Computed values

## Cd₂SSe [P3m1]
Boltzmann equation in r²SCAN+rVV10 results
r2SCAN BTE coherent share of κ_lat at 300 K: 0.91 %
highest-to-lowest directional ratio of lattice thermal conductivity κl at 300 K obtained by solving the BTE with r2SCAN force constants: 1.07
worst-direction phonon thermal conductivity kph at 300 K (Boltzmann transport, r2SCAN): 6.13 W/m-K
average relative linewidth ⟨Γ/ω⟩ at 300 K from the r2SCAN phonon Boltzmann equation: 1.91 %
average lattice thermal conductivity at 300 K (r2SCAN+rVV10): 6.4 W/m-K